Computed values

Al2B3N5 in I-4m2; DFT-LDA; volume 7 Å^3/atom
rhombohedral ordered GaSb0.5As0.5 in R3m, rhombohedral, 2 + 2 superlattice; r2SCAN meta-GGA; volume 26 Å^3/atom
cubic PbZrF6 in Fm-3m, cubic; DFT (PBEsol); volume 22 Å^3/atom
orthorhombic Ru2AuAl3 in Cmmm, orthorhombic; r2SCAN+SOC; volume 14 Å^3/atom
rhombohedral ordered In0.5Ga0.5P0.25As0.75 in R3m, rhombohedral; DFT (PBEsol); volume 25 Å^3/atom
Ge3Si5 in R3m; Tersoff (force field); volume 21 Å^3/atom
VRhSb in F-43m; SCAN; volume 18 Å^3/atom
orthorhombic KLi2F3 in Immm, orthorhombic; DFT-LDA; volume 11 Å^3/atom
rhombohedral ordered GaAs0.4Sb0.6 in R-3m, rhombohedral; r2SCAN meta-GGA; volume 22 Å^3/atom
rhombohedral In7P5Sb2 in R3m, rhombohedral; GFN1-xTB (tight binding); volume 28 Å^3/atom
Si5C in P3m1; MEAM (force field); volume 17 Å^3/atom
monoclinic V3CoIr2 in C2/m, monoclinic; DFT-LDA; volume 12 Å^3/atom
tetragonal ordered Ba0.5Sr0.5MgGe in P4mm, tetragonal; r2SCAN meta-GGA; volume 28 Å^3/atom
monoclinic InSe in C2/m, monoclinic; rVV10 (remark: doubtful: it relaxed to a cell whose proportions differ from the given one's by over 8%); volume 28 Å^3/atom
orthorhombic Mo3B4 in Immm, orthorhombic; SevenNet-l3i5 (machine-learned potential); volume 10 Å^3/atom
K4Na4SOSe2 in I4mm; Hartree-Fock; volume 28 Å^3/atom